Computed values

crystal & space group & case & method & remark & result \\
\hline
CuAu-ordered GaAlAs2 & P-4m2 & vanadium (V, which isn't a vacancy) on Ga's site, an ordered alloy, in the growth that favours it most, with chemical potentials relative to the elements of -1.33 eV for V and -0.9 eV for Ga & r2SCAN with HSE06 band edges & not checked against measurements & formation energy at the VBM for charge state +2 1.66 eV; formation energy at the VBM for charge state +1 1.27 eV; formation energy at the VBM for charge state 0 1.21 eV; formation energy at the VBM for charge state -1 2.78 eV; formation energy at the VBM for charge state -2 5.19 eV; formation energy (E$_F$ = E$_g$/2) 1.21 eV \\
bare Al(111) & - & C atom (bonded to H, 2 C and Co; one of 2 alike) of intact adsorbed CoCp(CO)2, coverage 0.91 per nm² & RPBE ΔSCF on r2SCAN+rVV10 geometries & its lab check passed, but had no case like this; partly dissociated, with a bond stretched by over 18% & C 1s core-level binding energy relative to E$_F$ (calibrated against one experimental peak) 284.24 eV \\